- monoclinic ZrTa2B7 (space group C2/m, no. 12): r2SCAN meta-GGA calculated density 9.06 g/cc, ΔE vs. competing phases 31 meV/atom, energy of cohesion 7.27 eV atom⁻¹, density of states at the Fermi level 0.11 per eV per atom
- monoclinic LuYTaVO8 (space group C2, no. 5): r2SCAN meta-GGA calculated density 7.28 g/cc, ΔE vs. competing phases 28 meV/atom, energy of cohesion 7.03 eV atom⁻¹
- tetragonal HfOs2IrB (space group P4/mmm, no. 123): r2SCAN meta-GGA calculated density 18.15 g/cc, ΔE vs. competing phases 122 meV/atom, energy of cohesion 7.68 eV atom⁻¹, density of states at the Fermi level 0.21 per eV per atom
- triclinic CrMnP8 (space group P1, no. 1): r2SCAN+rVV10 calculated density 3.98 g/cc, energy of cohesion 3.90 eV atom⁻¹, density of states at the Fermi level 0.154 per eV per atom